Crystal & Symmetry & System & Theory & Remark & Result \\
\hline
Y3Cu2Al7 & R-3m & (01-18) surface & r²SCAN & - & work function φ 3.94 eV \\
ordered Ge$_{0.75}$Si$_{0.25}$ & P-4m2 & - & HSE & - & calculated band-gap energy 0.91 eV \\
TlCu$_4$Se$_3$ & P4/mmm & (103) slab & GGA-PBEsol & - & work function φ 4.58 eV \\
Gd$_{15}$Cu$_{16}$SbO$_{48}$ & Cm & (001) slab & r²SCAN & may be polar & surface formation energy 1.47 J/m2 \\